Simulation summary

compound & symmetry & case & functional & computed widest gap in the density of states around E$_{F}$ [eV] & computed electronic gap between occupied and empty levels [eV] \\
\hline
monoclinic ordered AlP$_{0.5}$As$_{0.25}$Sb$_{0.25}$ & Pm, No. 6 & Si$_{\mathrm{P}}$ (site 2 of 2), 25% Si & MS2 & 0.690 & 0.000 \\